{"formula": "Bi2Mn2O3Se2", "sg": "I4/mmm", "xc": "DFT (r2SCAN)", "density [g/cm³]": 7.89, "energy above competing phases [meV/atom]": 123, "cohesive energy [eV/atom]": 3.93}
{"formula": "GeO2", "sg": "P21/c", "case": "(001) surface", "xc": "DFT (r2SCAN)", "surface energy [J/m2]": 1.44}
{"formula": "CaMg2P2", "sg": "P-3m1", "case": "(01-11) face", "xc": "DFT (r2SCAN)", "surface energy [J/m2]": 0.67}
{"formula": "Fe2IrGa", "sg": "P4/mmm", "xc": "DFT (r2SCAN)", "bulk modulus [GPa]": 205}